Task: estimate the r²SCAN result for the (100) surface of magnesium nitrate in Pa$\bar{3}$, no. 205 (outermost layer half a plane of Mg, subsurface O, from the bulk band edges).
Answer: ionization potential 8.39 eV

Task: estimate the HSE06 result for a chemically disordered alloy of CuAl$_x$Sc$_{1-x}$O$_2$ (x = 0.9) in R$\bar{3}$m, no. 166.
Answer: theoretical band gap 3.52 eV

Q: What does r2SCAN+rVV10 with HSE06 band edges give for Zn$_{\mathrm{Se}}$ in ordered Mg$_{0.5}$Zn$_{0.5}$Se in Pna2$_1$, no. 33 (Wyckoff site 4a, x = 0.07, y = 0.62, z = 0.37) (remark: further charges may be stable)?
A: The emission width at 300 K (electron capture at charge +2) is 0.49 eV.

Task: estimate the r2SCAN with HSE06 band edges result for v$_{\mathrm{Cl}}$ in uranyl chloride in Pnma, no. 62 (equilibrated with the crystal's decomposition phases) (remark: further charges may be stable).
Answer: formation energy with Fermi level at valence band top (charge +1) -1.27 eV and formation energy with Fermi level at valence band top (charge 0) 1.19 eV

Q: What does HSE06 give for B vacancy in Ag3BO3 in R-3c (remark: further charges may be stable)?
A: The transition level above valence band (-1/-3) is 2.04 eV and the transition level below conduction band (-1/-3) is 0.17 eV.

Task: estimate the r²SCAN result for the (100) surface of gadolinium dodecaboride in Fm$\bar{3}$m, no. 225 (outermost layer 4 B, subsurface 4 B and, on the other side, outermost layer GdB$_4$, subsurface 4 B).
Answer: mean surface energy 2.74 J/m² and mean tensile surface stress averaged over directions 2.2 N/m

Task: estimate the r²SCAN result for the (110) surface of Y$_6$In$_2$N in Fm$\bar{3}$m, no. 225 (outermost layer half a plane of Y, subsurface half a plane of Y and Y$_2$In$_2$N).
Answer: work function 2.68 eV

Q: What does r²SCAN give for the (101) surface of HfIn in P4/mmm, no. 123 (outermost layer HfIn, subsurface HfIn)?
A: The work function is 4.23 eV.

Task: estimate the r²SCAN result for the (001) surface of Sc$_2$Zr$_2$O$_7$ in C2/m, no. 12 (outermost layer half a plane of Sc, subsurface 2 O, from the bulk band edges).
Answer: ionization potential 6.68 eV

Q: What does r²SCAN give for the (011) surface of rubidium orthoarsenate in Pnma, no. 62 (outermost layer Rb, subsurface RbO)?
A: The outer atoms move out from slab middle (Rb) is -0.40 Å.

Task: estimate the r2SCAN+rVV10 with HSE06 band edges result for N$_{\mathrm{Se}}$ in ordered MgTe$_{0.5}$Se$_{0.5}$ in Cm, no. 8 (Wyckoff site 2a, x = 0.18, y = 0, z = 0.05) (remark: further charges may be stable).
Answer: transition level above valence band (0/-1) 0.53 eV and transition level below conduction band (0/-1) 2.48 eV

Q: What does r²SCAN give for a dilute Zr dopant in L12 FeNi$_3$ in Pm$\bar{3}$m, no. 221 (remark: it replaces Fe; with a chemical potential of -0.51 eV for the replaced atom)?
A: The heat of solution from its element is -0.77 eV.

Task: estimate the r2SCAN with HSE06 band edges result for v$_{\mathrm{Tb}}$ in LiTbSe$_2$ in R$\bar{3}$m, no. 166 (remark: further charges may be stable; 4f levels left out).
Answer: transition level above valence band (+1/-2) 0.71 eV, transition level below conduction band (+1/-2) 1.59 eV, transition level above valence band (-2/-3) 0.72 eV and transition level below conduction band (-2/-3) 1.58 eV

Q: What does HSE06 give for the (100) surface of rubidium tetrafluoroborate in Pnma, no. 62 (outermost layer F (out of 3 F), subsurface B, 2 F (out of 3 F) and F, from the bulk band edges)?
A: The ionization potential is 11.27 eV.

Q: What does r2SCAN+rVV10 give for TiTa2S6 in C2/m?
A: The states at Fermi level with spin-orbit coupling is 0.42 per eV per atom and the cohesive energy with spin-orbit coupling is 5.63 eV/atom.

Task: estimate the r²SCAN result for the (20$\bar{1}$) surface of iron digermanide in C2/m, no. 12 (outermost layer Ge, subsurface Ge and Fe).
Answer: work function 4.70 eV

Q: What does r²SCAN give for a dilute Cu dopant in WRu$_7$ in P$\bar{6}$m2, no. 187 (remark: it replaces Ru; with a chemical potential of -0.01 eV for the replaced atom)?
A: The heat of solution from its element is 0.69 eV.

Q: What does RPA+ on r2SCAN's orbitals give for interstitial Cl diffusion in silicon carbide (4H, charge state +1) (remark: this method missed its lab check)?
A: The migration barrier (within the (0 0 1) plane) is 2.05 eV.

Task: estimate the r2SCAN+rVV10 result for the (110) surface of La$_3$InTe$_6$ in Cmc2$_1$, no. 36 (outermost layer Te, subsurface La, Te, Te, La, Te, In and LaTe).
Answer: filled surface states above valence top 0.46 eV and tensile surface stress averaged over directions 0.2 N/m

Q: What does HSE06 give for the (001) surface of Cs$_6$GaSb$_3$ in P2$_1$/m, no. 11 (outermost layer Cs, subsurface Cs and Sb, from the bulk band edges)?
A: The ionization potential is 1.99 eV.

Q: What does r2SCAN+rVV10 with HSE06 band edges give for In$_{\mathrm{Mg}}$ in AgMg$_2$InSe$_4$ in Cm, no. 8 (Wyckoff site 2a, x = 0.23, y = 0, z = 0.58)?
A: The transition level above valence band (+1/0) is 1.13 eV and the transition level below conduction band (+1/0) is 0.03 eV.

Task: estimate the HSE06 result for a chemically disordered alloy of Hf$_x$Ti$_{1-x}$S$_3$ (x = 0.633) in P2$_1$/m, no. 11.
Answer: gaps to the conduction edge at other points (near k = (0.2, 0, −0.05)) 1.81 eV, gaps to the conduction edge at other points (zone-boundary point k = (0.5, 0, −0.5)) 2.01 eV and gaps to the conduction edge at other points (zone-boundary point k = (0.5, 0, 0)) 2.04 eV

Q: What does r²SCAN give for the (11$\bar{2}$0) surface of ZnInPS in R3m, no. 160 (outermost layer ZnInPS, subsurface ZnInPS)?
A: The outer atoms move out from slab middle (S) is -0.21 Å, the outer atoms move out from slab middle (In) is -0.35 Å, the outer atoms move out from slab middle (P) is 0.39 Å and the outer atoms move out from slab middle (Zn) is -0.58 Å.

Task: estimate the r2SCAN+rVV10 with HSE06 band edges result for O vacancy in Bi2OS2 in P4/nmm (remark: further charges may be stable).
Answer: transition level above valence band (+2/+1) 1.28 eV, transition level below conduction band (+2/+1) 0.00 eV, transition level above valence band (+1/0) 1.28 eV and transition level below conduction band (+1/0) 0.00 eV

Q: What does r²SCAN give for the (Sc$_{\mathrm{Ga}}$–Ga$_{\mathrm{i}}$) defect complex in wurtzite gallium(III) nitride in P6$_3$mc, no. 186 (remark: Sc_Ga–Ga_i(+3) has rearranged away from the named sites)?
A: The metastable transition level above valence band (+3/+2) is 2.02 eV.

Q: What does HSE06 give for the (B$_{\mathrm{Ga}}$–Si$_{\mathrm{Ga}}$) defect complex in ZB gallium(III) arsenide?
A: The binding energy (positive if they attract) (Fermi level at the valence band's top) is -0.05 eV, the binding energy (positive if they attract) (Fermi level at mid-gap) is -0.05 eV, the binding energy (positive if they attract) (Fermi level at the conduction band's bottom) is -0.05 eV and the binding energy (positive if they attract) (between neutral defects) is -0.05 eV.

Q: What does HSE06 give for the (101) surface of chalcopyrite magnesium germanium phosphide (outermost layer half a plane of P, subsurface Mg, from the bulk band edges)?
A: The ionization potential is 5.11 eV.

Q: What does r2SCAN with HSE06 band edges give for interstitial C in CaB2C2 in I4/mcm?
A: The emission width at 300 K (hole capture at charge -1) is 0.28 eV.

Task: estimate the HSE06 result for the (001) surface of La$_2$ZrS$_5$ in Pnma, no. 62 (outermost layer 3 S, subsurface S, Zr, La$_2$S, La$_2$S, Zr, S, 3 S and 2 S, from the bulk band edges).
Answer: electron affinity 4.41 eV

Q: What does r²SCAN give for the (0001) surface of CaZrTeO6 in P-31c (ending in half a plane of Ca over 3 O)?
A: The outer atoms move out from slab middle (Ca) is -0.62 Å.

Task: estimate the r²SCAN result for the (001) surface of La2IrPd3Ga4 in P-4m2 (ending in La over Ga and, on the other side, ending in Pd over 2 Ga).
Answer: mean surface energy 1.35 J/m² and mean tensile surface stress averaged over directions 0.7 N/m

Q: What does DD-RSH-CAM give for v$_{\mathrm{O}}$ in SrZnSn(PO$_4$)$_2$ in P$\bar{1}$, no. 2 (site multiplicity 2, Wyckoff letter i, coordinates 0.17, 0.49, 0.39) (remark: further charges may be stable)?
A: The transition level above valence band (+2/0) is 3.04 eV and the transition level below conduction band (+2/0) is 2.88 eV.